DFT results

According to RPBE on rescaled r2SCAN geometries, a free-standing 1.73 nm thick (100) film of NbAs (space group I41md) (10 atomic layers, 300 K, current along [001]) (remark: not checked against measurements; functionals differ widely on its moments; very sensitive to the Fermi level) has a G_ball/W (ΔEF = -0.2 eV) of 2.88 G₀/nm, a G_ball/W (ΔEF = -0.1 eV) of 2.11 G₀/nm, a G_ball/W (ΔEF = +0.1 eV) of 3.21 G₀/nm and a G_ball/W (ΔEF = +0.2 eV) of 3.38 G₀/nm.